Computed values

Within DFT-r2SCAN, LiNbO3-type ZnTiO₃ (#161) is found to have a dNN(Ti–O) of 1.86 Å and a dNN(Zn–O) of 2.01 Å. Within DFT-r2SCAN, rhombohedral Sc₂Se₃ (#148) is found to have a dNN(Sc–Se) of 2.67 Å. orthorhombic KCuPO₄ (#64) was studied in DFT-r2SCAN, where its dNN(P–O) equals 1.50 Å, its dNN(Cu–O) equals 1.91 Å and its dNN(K–O) equals 2.63 Å. Within DFT-r2SCAN, CaMg2As2 (P-3m1) is found to have a dNN(Mg–As) of 2.64 Å and a dNN(Ca–As) of 3.08 Å. RbCoCl3 (P63/mmc) was studied in r2SCAN+U+rVV10, where its dNN(Co–Cl) equals 2.45 Å and its dNN(Rb–Cl) equals 3.48 Å. Within DFT-r2SCAN, zeta-Mn₂N is found to have a dNN(Mn–N) of 1.99 Å. tetragonal TmAgTe₂ (#113) was studied in r2SCAN+rVV10, where its dNN(Ag–Te) equals 2.86 Å and its dNN(Tm–Te) equals 2.99 Å. orthorhombic Na₂CuAs (#63) was studied in DFT-r2SCAN, where its dNN(Cu–As) equals 2.32 Å and its dNN(Na–As) equals 3.00 Å. Within r2SCAN+U, orthorhombic Y₂MoO₅ (#62) is found to have a dNN(Mo–O) of 2.07 Å and a dNN(Y–O) of 2.33 Å. Within DFT-r2SCAN, triclinic Ba₃(PSe₄)(PO₄) (#2) is found to have a dNN(P–O) of 1.54 Å, a dNN(P–Se) of 2.19 Å and a dNN(Ba–O) of 2.61 Å. rhombohedral Bi₃In₃Se₈ (#166) was studied in r2SCAN+rVV10, where its dNN(In–Se) equals 2.67 Å and its dNN(Bi–Se) equals 2.94 Å. CoCrS2 (P-4m2) was studied in r2SCAN+rVV10, where its dNN(Co–S) equals 2.26 Å and its dNN(Cr–S) equals 2.26 Å. Within DFT-r2SCAN, tetragonal SrIr₂As₂ (#139) is found to have a dNN(Ir–As) of 2.46 Å and a dNN(Sr–As) of 3.32 Å. Within r2SCAN+rVV10, Bi6WO12 (R-3) is found to have a dNN(W–O) of 1.93 Å and a dNN(Bi–O) of 2.16 Å. Within DFT-r2SCAN, orthorhombic Li₂BeCl₄ (#62) is found to have a dNN(Be–Cl) of 2.00 Å and a dNN(Li–Cl) of 2.50 Å. Within DFT-r2SCAN, monoclinic KLuW₂O₈ (#15) is found to have a dNN(W–O) of 1.79 Å, a dNN(Lu–O) of 2.22 Å and a dNN(K–O) of 2.76 Å. Within DFT-r2SCAN, monoclinic Cu₃In₃O₈ (#14) is found to have a dNN(Cu–O) of 1.83 Å and a dNN(In–O) of 2.15 Å. Within r2SCAN+rVV10, trigonal Bi₄SnSe₇ (#164) is found to have a dNN(Bi–Se) of 2.85 Å and a dNN(Sn–Se) of 2.97 Å. Within r2SCAN+rVV10, Ag2SiTe2Se (Cmc21) is found to have a dNN(Si–Se) of 2.35 Å, a dNN(Si–Te) of 2.47 Å and a dNN(Ag–Se) of 2.66 Å. trigonal HfP₂O₆F₂ (#164) was studied in r2SCAN+rVV10, where its dNN(P–O) equals 1.51 Å, its dNN(P–F) equals 1.55 Å and its dNN(Hf–O) equals 2.05 Å. tetragonal MgCd₄Se₅ (#82) was studied in r2SCAN+rVV10, where its dNN(Mg–Se) equals 2.56 Å and its dNN(Cd–Se) equals 2.64 Å. Within r2SCAN+rVV10, monoclinic Ba₃Ta₂S₈ (#10) is found to have a dNN(Ta–S) of 2.29 Å and a dNN(Ba–S) of 3.16 Å. monoclinic CaMn(PO₄)₂ (#12) was studied in r2SCAN+U, where its dNN(P–O) equals 1.50 Å, its dNN(Mn–O) equals 1.84 Å and its dNN(Ca–O) equals 2.38 Å. Within DFT-r2SCAN, fergusonite-type NdTaO₄ is found to have a dNN(Ta–O) of 1.86 Å and a dNN(Nd–O) of 2.39 Å. Within DFT-r2SCAN, orthorhombic Sn₂O(CN₂) (#56) is found to have a dNN(C–N) of 1.22 Å and a dNN(Sn–O) of 2.11 Å. orthorhombic Cs₂Al₂As₂O₇ (#44) was studied in DFT-r2SCAN, where its dNN(Al–O) equals 1.72 Å, its dNN(As–O) equals 1.76 Å and its dNN(Cs–O) equals 3.05 Å. Within DFT-r2SCAN, L12 Pd3Sn (Pm-3m) is found to have a minimum Pd–Pd interatomic distance of 2.83 Å and a dNN(Pd–Sn) of 2.83 Å. trigonal CaIr₂O₆ (#162) was studied in DFT-r2SCAN, where its dNN(Ir–O) equals 1.96 Å and its dNN(Ca–O) equals 2.37 Å. Within DFT-r2SCAN, skutterudite NiP₃ is found to have a minimum P–P interatomic distance of 2.22 Å and a dNN(Ni–P) of 2.28 Å. Ca5Ta4O15 (P-3c1) was studied in DFT-r2SCAN, where its dNN(Ta–O) equals 1.88 Å and its dNN(Ca–O) equals 2.34 Å. orthorhombic CaBiO(CO₃)F (#54) was studied in DFT-r2SCAN, where its dNN(C–O) equals 1.27 Å, its dNN(Bi–O) equals 2.28 Å and its dNN(Ca–F) equals 2.29 Å. Th2O(PO4)2 (Cmce) was studied in DFT-r2SCAN, where its dNN(P–O) equals 1.52 Å and its dNN(Th–O) equals 2.14 Å.